- substitutional Mo at the Ti site 4.6 Å below the Si/Ti-terminated C54-TiSi2(131) surface, cell edges a₀ < b₀ < c₀: rev-vdW-DF2 height of Mo above the clean surface's top atoms -4.59 Å, displacement of Mo from the lattice site 0.01 Å, distance from Mo to the nearest Si 2.55 Å, Bader charge of Mo 0.14 e, largest displacement of a host atom 0.04 Å